{"formula": "sodium nitrite (NaNO2)", "sg": "Imm2", "case": "(110) surface plane, 15.2 Å thin film", "xc": "r2SCAN", "E_vac − E_VBM [eV]": 5.99}
{"formula": "MoSSe", "sg": "P63mc", "case": "atomically thin sheet, 3-layer stack", "xc": "LDA", "remark": "doubtful", "E_vac − E_VBM [eV]": 3.85}
{"formula": "Br6GeHg", "case": "atomically thin sheet", "xc": "PBEsol", "E_vac − E_VBM [eV]": 6.78}
{"formula": "HScTe3Zn2", "sg": "P-6m2", "case": "(11-20) surface plane, 7.8 Å thin film", "xc": "PBEsol", "E_vac − E_VBM [eV]": 5.24}
{"formula": "aluminum oxide chloride (AlOCl)", "sg": "Pmmn", "case": "atomically thin sheet, layer number N = 1", "xc": "PBE+D3(BJ)", "E_vac − E_VBM [eV]": 7.84}
{"formula": "BiSbTe3", "sg": "P2/m", "case": "atomically thin sheet, layer number N = 1", "xc": "PBE+D3", "E_vac − E_VBM [eV]": 4.41}
{"formula": "AlGaN2", "sg": "P3m1", "case": "(11-20) surface plane, 7.9 Å thin film", "xc": "PBE", "E_vac − E_VBM [eV]": 5.69}
{"formula": "hexagonal-diamond Ge", "sg": "P63/mmc", "case": "(11-20) surface, 8.0 Å film, hydrogen-capped", "xc": "PBEsol", "E_vac − E_VBM [eV]": 4.64}
{"formula": "hafnium dioxide (HfO2)", "sg": "Pbca", "case": "(001) surface plane, 15.1 Å thin film", "xc": "r2SCAN", "E_vac − E_VBM [eV]": 7.51}
{"formula": "lithium gallium sulfide (LiGaS2)", "sg": "R3m", "case": "(11-20) surface plane, 3.6 Å thin film", "xc": "PBE", "E_vac − E_VBM [eV]": 6.57}
{"formula": "potassium hexafluorotitanate(IV) (K2TiF6)", "sg": "P-3m1", "case": "(10-10) surface plane, 4.9 Å thin film", "xc": "r2SCAN", "E_vac − E_VBM [eV]": 7.64}
{"formula": "thallous oxide (Tl2O)", "sg": "R-3m", "case": "atomically thin sheet, 2-layer stack", "xc": "PBE+D4", "E_vac − E_VBM [eV]": 4.67}
{"formula": "GeBiSbTe4", "case": "sheet", "xc": "SCAN", "remark": "doubtful", "E_vac − E_VBM [eV]": 4.66}
{"formula": "I4MgZn", "sg": "P2/m", "case": "atomically thin sheet, layer number N = 1", "xc": "HSE06@PBE", "E_vac − E_VBM [eV]": 6.83}
{"formula": "MnNbO4", "sg": "I-4m2", "case": "(100) surface plane, 3.9 Å thin film", "xc": "PBE", "E_vac − E_VBM [eV]": 6.62}
{"formula": "AlInN3Sc", "sg": "P3m1", "case": "(11-20) surface plane, 7.8 Å thin film", "xc": "PBEsol", "E_vac − E_VBM [eV]": 4.11}